Calculated properties

Formula & Space group & Theory & Theoretical direct gap Eg^dir [eV] & Theoretical band gap with SOC [eV] & Theoretical smallest same-k valence-to-conduction gap with SOC [eV] \\
\hline
hexagonal Ba2 Bi1 Li2 P1 & P-6m2, hexagonal & HSE06 & 1.19 & 0.65 & 0.67 \\
rhombohedral Ir1 Lu1 O6 Sr3 & R-3c, rhombohedral & HSE06 & 3.76 & 3.65 & 3.66 \\